1. bare (001) surface of the monoclinic polymorph of WO3, ordered monolayer of the carboxylic acid C7HF5O2 (R-COOH → RCOO* + H*, R = pentafluorophenyl, H* on a surface anion): r2SCAN+rVV10 on rev-vdW-DF2 geometries (remark: this kind of calculation missed its lab check; at one density or more, protons moved, so the layer isn't quite the equation's product) surface density that minimises the energy per molecule, of the two values 1.84 and 3.69 1.84 molecules/nm²
2. bare α-Al2O3(1-102), etch step *AlF2 + HF(g) → *AlF2-F + H (on 1 O), where F is shared with Al (HF splitting its H-F bond; once the site has reacted with 2 HF), 1.22 nm² cell: HSE06-D3(BJ)//r2SCAN+rVV10 (remark: the saddle covers only a later part of the step) theoretical Eg of the thin slab at the TS, surface states included 5.78 eV
3. cubic ordered Mg0.125Zn0.875Se (space group F-43m), Pt-on-Zn substitution (Pt_Zn), an ordered alloy, on the 4b site with 4 Se neighbours at a mean 2.47 Å: r2SCAN with HSE06 band edges (remark: such peaks were too low in GaN) PL band maximum ħω_max for radiative capture of a CBM electron in charge state +1 1.42 eV
4. amorphous Ga-Zn oxide (Ga:Zn = 2:1), Zn atom (bonded to 4 O; 3.57 Å from the defect) at an O vacancy holding two H (charge 0; as two H on metals; the missing O was bonded to 2 Ga and 2 Zn; nearest metals Ga at 2.2 Å, Ga at 2.4 Å, Zn at 2.5 Å, Zn at 2.6 Å and Ga at 3.6 Å): HSE06 on r2SCAN geometries (remark: such values missed their lab check; a learned potential made the glass) ⁶⁷Zn NQCC (C_Q) 30.0 MHz
5. β-Si3N4(0001) terminated with 6.0 NH2 and 6.0 NH groups per nm², reaction N-H* + AlHMe2 → N-AlMe2* + H2 (first ligand exchange), 1.50 nm² cell: r2SCAN+rVV10 highest occupied level of the slab relative to the vacuum level after the reaction and removal of any gaseous product -4.44 eV, energy of the slab's lowest unoccupied state relative to the vacuum level after reaction and removal of any gas-phase product -0.80 eV, Δμz per cell (z outward, surface after the step minus surface before, any gaseous product removed) -0.16 e Å
6. FeF3(01-12) surface at its five-coordinated site, reaction Fe* + F* + SiBr4(g) → FeBr* + SiFBr3(g) at a top Fe atom (originally bonded to 5 F), 1.33 nm² cell: rev-vdW-DF2//r2SCAN+rVV10 (remark: not checked against measurements; a state may be metastable) ΔE of ligand uptake -0.72 eV
7. WS2, PKA on the W sublattice, 2H polytype, bonded to 6 S, 150-atom cell at 0 K, at r2SCAN+rVV10's lattice, kicked about 3° off [0001], 48° from pointing at a bonded neighbour, on a line that passes 0.2 Å from the S atom 4.7 Å ahead: r2SCAN molecular dynamics (remark: not checked against measurements) total formation energy of the relaxed defects left by a recoil of 17.2 eV 8.29 eV
8. one Mo adatom at the A step of Ti(0001), the step with a square microfacet: DFT-PBEsol (remark: the same calculation in r2SCAN+rVV10 missed its lab check on metal adatoms; one such structure, met by chance) ΔE_ads relative to the free atom, after incorporation into or rearrangement of the surface -6.494 eV
9. bare WC(0001), ending in W, ordered monolayer of the phosphonic acid C18H39O3P (R-PO(OH)2 → RPO3H* + ½ H2, R = octadecyl), 3.9 molecules per nm², 2 per cell: BEEF-vdW on rev-vdW-DF2 geometries (remark: this kind of calculation missed its lab check; such changes were mostly too negative) work-function modification Δϕ due to the coating -2.70 eV
10. amorphous In-Zn mixed oxide with a molar In-to-Zn ratio of 2:1, O atom (neighbours Zn at 2.05 Å (which has 4 O), In at 2.05 Å (5 O), Zn at 2.07 Å (4 O), In at 2.28 Å (5 O); 2.5 Å from the defect) at an O vacancy (charge +2; the missing O was bonded to 1 In and 3 Zn; nearest metals Zn at 2.0 Å, Zn at 2.0 Å, Zn at 2.3 Å, In at 2.7 Å and In at 3.3 Å): LAK with a full core hole on r2SCAN geometries (remark: such values missed their lab check; a learned potential made the glass) O K-edge absorption onset shift relative to the same atom without the defect -0.47 eV, O K-edge XANES centroid shift (same atom, with defect minus without) -0.04 eV
11. amorphous SiOₓ with x = 1.75 (modelled as Si40O70), one HF molecule, at one cell's lowest site, centred 2.53 Å from the nearest atom of the undisturbed glass, closest contact H to O 1.64 Å, at rest: r2SCAN+rVV10 (remark: the glass is a bond-switching model) ω_harm of the guest (highest mode, fixed host) 3470 cm-1, ω_harm of the guest (2nd highest mode, fixed host) 800 cm-1, 3rd highest harmonic normal-mode frequency of the gas species with the glass network fixed 670 cm-1, harmonic vibrational frequency of the guest's 4th highest mode with the glass atoms frozen 200 cm-1, harmonic vibrational frequency of the guest's 5th highest mode with the glass atoms frozen 100 cm-1, harmonic vibrational frequency of the guest's 6th highest mode with the glass atoms frozen 70 cm-1
12. rutile TiO2 with 1 Ti replaced by Ga and 1 by V in a supercell of 16 formula units, lowest arrangement found, stress-free, space group Cm, the ideal rutile cell's axes a ≤ b: DFT-PBEsol (remark: not checked against measurements) cell length a 4.594 angstrom, cell parameter along the b axis 4.594 angstrom, lattice parameter c 2.937 angstrom, unit-cell volume per formula unit (V/Z) 30.99 Å3, max(abs(α − 90°), abs(β − 90°), abs(γ − 90°)) 0.3 degrees
13. V at the coincidence interface of Cu(111) with N-terminated WC-type TaN(0001), one solute atom per 0.66 nm², matched at 4:3 surface cells, rotated by 30°, TaN strained by -0.6% and -0.6%: DFT-r2SCAN (remark: not checked against measurements; an idealized interface, with no sites tried inside the TaN; the two sides sheared, so it depends on the coverage; the fracture surfaces are metastable) fracture-surface segregation energy of a solute in Cu, from a bulk substitutional site to the Cu fracture surface, negative if bound 0.00 eV
14. K atom dissolved interstitially in amorphous Ta50N32O18, relaxed from the largest voids, mean over sites: DFT-r2SCAN (remark: not checked against measurements; a learned potential made the glass; the glass settled further at some sites) incorporation energy with respect to bulk K -0.17 eV
15. gaseous BMe2(OH2), name: aquadimethylboron: binary-encounter-Bethe (BEB) theory on G0W0 levels//ωB97X-D3(BJ) (remark: this method missed its lab check) σ_max (total electron-impact ionization) 12.1 Å²
16. bare (111)-oriented nickel surface, C atom (in C2H5S; bonded to 2 H, C and S) of reacted EtSH (split into C2H5S (on Ni) and H (on Ni)), coverage 1.20 per nm²: r2SCAN+rVV10 (remark: other products may be lower) carbon–hydrogen bond length 1.09 angstrom, C-C bond distance 1.51 angstrom, carbon–sulfur bond length 1.85 angstrom, perpendicular height above the outermost heavy atom of the adsorbate-free substrate 3.3 angstrom